Computed values

r2SCAN+rVV10 predicts that KYTe2 (10-17) (R-3m) has a γ_surf of 0.46 J/m².

r²SCAN predicts that HfNb3Re2B4 (Amm2) has a total magnetic moment per atom of 0.00 μB per atom.

r²SCAN gives Bi2Si2O7 (C2/m) a total magnetic moment per atom of 0.00 μB per atom.

r²SCAN gives a neutral Fe vacancy in MnFeNi4Rh2 (P4mm) (Fe-rich) a defect formation enthalpy ΔHf of 1.81 eV.

GGA-PBEsol predicts that Ta3CrC4 (Pm-3m) has a max. atomic moment of 1.85 μ_B, a μ0M of 0.28 T, an absolute spin polarisation at the Fermi level of 9 % and a magnetic energy difference ΔE = E_other − EFM (lowest-energy other order) of 51 meV per magnetic atom.

r²SCAN predicts that Li6PuZr2N6 (P-31m) has a total magnetic moment per atom of 0.00 μB per atom.

r2SCAN+rVV10 gives Mn3Pd2 (P2/m) a shear modulus of 72 GPa and a Young's modulus of elasticity of 183 GPa.

HSE gives Sr4AgScTe2O12 (P-1) a computed E_gap with SO coupling of 3.10 eV.

r2SCAN+rVV10 gives Cs2AgVS4 (Fddd) an enthalpy of formation of -1.15 eV atom⁻¹.

r²SCAN predicts that Pt8Ag14F (P2/m) has an enthalpy of formation of -0.13 eV atom⁻¹.

r²SCAN predicts that InN (F-43m) has a shear modulus of 55 GPa and a Young's modulus of elasticity of 145 GPa.

r²SCAN gives Ni2GaSn2 (0001) (P-3m1) (non-spin-polarized) a workfunction of 4.64 eV.

In the lab, MoS2 (P63/mmc) shows a formation enthalpy of -271.8 kJ/mol, or -0.939 eV/atom (molybdenite, 298.15 K). r2SCAN+rVV10 predicts that 2H-MoS2 (P63/mmc) has an enthalpy of formation of -0.99 eV atom⁻¹.

r²SCAN gives Nb3Pd7Te2 (Immm) a ρ of 9.12 g/cm³, an energy above the convex hull of competing phases of 69 meV/atom, a cohesion energy of 4.78 eV atom⁻¹ and an electronic DOS g(EF) of 0.49 per eV per atom.

r2SCAN+rVV10 gives Ca2SbN3 (10-1) (C2/m) a γ_surf of 0.98 J/m².

r²SCAN predicts that Sc3HfZrCN4 (I4mm) has a compression modulus of 230 GPa.

r²SCAN predicts that the (10-11) surface of WCo5 (P63/mmc) has a γ_surf of 2.73 J/m².

r²SCAN predicts that CuMg30GaV16O72 (P3) has an enthalpy of formation of -2.73 eV atom⁻¹.

r²SCAN predicts that FeCo3Ga4 (P4/mmm) has a shear modulus of 85 GPa and a Young's modulus of elasticity of 216 GPa.

r²SCAN predicts that MnCoOsAl (F-43m) has a shear modulus of 117 GPa and a Young's modulus of elasticity of 294 GPa.

r²SCAN gives MoZn12 (Im-3) an enthalpy of formation of 0.10 eV atom⁻¹.

SCAN gives HfMnSi (Pnma) a max. atomic moment of 2.97 μ_B, a μ0M of 0.00 T, an absolute spin polarisation at the Fermi level of 0.00 % and a magnetic energy difference ΔE = E_other − EFM (lowest-energy other order) of -94 meV per magnetic atom.

r²SCAN predicts that Ta3V6Hg2B16 (Immm) has a total magnetic moment per atom of 0.00 μB per atom.

the study of a defect (r2SCAN+rVV10, against HSE06's band edges, with one trapped carrier's self-interaction removed) gives Al on Ti's site in Ti3O5(OH)2 (Cm) a dopant E_form (mid-gap Fermi level) of 0.56 eV.